Computed values

orthorhombic BCrCu (Cmcm, No. 63) | r2SCAN meta-GGA | largest atomic moment: 1.54 μB | magnetisation: 0.67 T | size of the spin polarisation at Fermi level: 7 % | lead of parallel spins over the best other order: 50 meV per magnetic atom
monoclinic Ba3Cd4Mn2Sb6 (C2/m, No. 12) | r²SCAN+rVV10 | volume: 31.3 Å³/atom